According to PET-OMat-S (machine-learned potential), LaYFe2CSi2 (space group Cm) has an incompressibility of 104 GPa.